First-principles data

rVV10 run on La2Y2GePTe2 [Cmmm], 1:1 superlattice finished: computed band gap = 0.00 eV
DFT-HSE06 run on Ti2Ru3Sb2 [R3m] finished: computed band gap = 1.13 eV
PBEsol+DMFT run on LaRu2AsSi [I4mm] finished: computed band gap = 0.00 eV
DFT-r2SCAN run on Ti4CrMoCo2 [Pmma], 2 + 2 superlattice finished: computed band gap = 0.00 eV
TASK run on YLuAg2Te4 [P-3m1], 2:2 superlattice finished: computed band gap = 1.37 eV
DFT-PBEsol run on Ta4W2TiAl [P4/mmm], 1:1 superlattice finished: computed band gap = 0.00 eV
DFT-r2SCAN run on Sr2Pd4ZnGe3 [P-4m2] finished: computed band gap = 0.00 eV
MS2 run on BaLi2O2 [I41/amd] finished: computed band gap = 3.06 eV